DFT results

LAK with a full core hole on r²SCAN geometries run on amorphous multicomponent oxide with In, Ga and Zn cations in a mole ratio of 1:1:2, O atom (neighbours Ga at 1.80 Å (which has 4 O), Zn at 1.91 Å (4 O), Zn at 1.95 Å (4 O)), defect-free, quenched sample 2, 1 eV broadening, energy scale calibrated to ZnO's measured peak (remark: such values missed their lab check; a learned potential made the glass) finished: photon energy at which the O K-edge absorption cross section first reaches 0.25 Mb = 532.12 eV, absorption-weighted mean photon energy ⟨E⟩ at the O K edge from 528 to 548 eV = 538.48 eV, energy of the absorption maximum in the single-peaked O K-edge spectrum = 535.8 eV
rev-vdW-DF2 run on CH3C(CH2)(O)C(CH)CH2/Ru(10-11) finished: nearest-neighbour C_ads–Ru_surf distance = 2.03 Å, nearest-neighbour O_ads–Ru_surf distance = 2.04 Å, longest C-C bond length in the adsorbate = 1.54 Å, adsorbate C–O bond length = 1.46 Å
RPBE//r²SCAN+rVV10 run on H-adsorbed Cu(111) (θ = 6.1 H/nm², initially adsorbate-free surface), removal of one surface atom as Cu(g), 0.66 nm² cell (remark: not checked against measurements; an upper bound) finished: E_removal (easiest site found, any ligands from the surface) = 3.70 eV
rev-vdW-DF2 run on Si2H6 on Si-terminated CoSi2(111) with a preadsorbed CO density of 3.6 × 10¹⁴ cm⁻², 1.12 nm² cell (remark: this method missed its lab check on clean surfaces) finished: adsorbate binding energy (negative = attractive) = -0.39 eV, ΔΔE_ads vs. clean surface (positive = weaker binding) = -0.05 eV